Calculated properties

According to DFT-HSE06, N on O's site next to Zn on Ga's site in β-Ga2O3 (space group C2/m) (in its lowest form at each charge) (remark: the pair may not be bound; the supercell may bias an open shell's anisotropy; its two charges lie on unlike sites or axes; not checked against measurements) has a (0/-1) charge transition level above the VBM at -1.5% hydrostatic volume change of 2.198 eV, a (0/-1) charge transition level above the VBM at +1.5% hydrostatic volume change of 2.193 eV, a (0/-1) charge transition level above the VBM at -2% biaxial strain in the (001) plane of 1.995 eV, a (0/-1) charge transition level above the VBM at +2% biaxial strain in the (001) plane of 2.253 eV, a (0/-1) charge transition level above the VBM at -1% strain under uniaxial stress along [100] of 2.108 eV and a (0/-1) charge transition level above the VBM at +1% strain under uniaxial stress along [100] of 2.277 eV.